DFT results

With DD-r2SCAN, we obtain for Ca on Ga's site next to interstitial Li in beta-Ga2O3 [C2/m] (in its lowest form at each charge) (remark: the supercell may bias an open shell's anisotropy; not checked against measurements) a gradient of formation energy against tensile biaxial strain, (001) plane, charge +1, p-type limit (E<sub>F</sub> at VBM) of -422 meV/% and a dE^f/dε under [100] uniaxial tension, charge state +1, E<sub>F</sub> = E<sub>V</sub> of -170 meV/%.

With HSE06, we obtain for a C-for-O substitution complexed with a Zr-for-Si substitution in alpha-quartz SiO<sub>2</sub> (lowest-energy configuration for each charge state) (remark: depends on the cell's size; not checked against measurements) a gradient of formation energy against tensile biaxial strain, (001) plane, charge +2, p-type limit (E<sub>F</sub> at VBM) of -57 meV/%, a rate of change of the formation energy with uniaxial-stress tensile strain along [100], q = +2, Fermi energy at the valence band edge, lowest value over orientations of -129 meV/% and a formation energy change per unit tensile strain under [100] uniaxial stress, highest value over orientations, q = +2, E<sub>F</sub> at the valence band maximum of 65 meV/%.

Calculations on an Y-for-Al substitution complexed with a Zn-for-Al substitution in sapphire (Al<sub>2</sub>O<sub>3</sub>) (lowest-energy configuration for each charge state) with HSEsol (remark: the supercell may bias an open shell's anisotropy; not checked against measurements) yield a slope of the defect formation energy versus biaxial strain in the (001) plane (tensile positive) for charge state 0 of -536 meV/%, a strain derivative of the defect formation energy for uniaxial stress along [100] (tensile strain positive), charge state 0, minimum over defect orientations of -228 meV/% and a highest slope of formation energy vs. tensile strain among defect orientations, uniaxial stress along [100], charge 0 of -162 meV/%.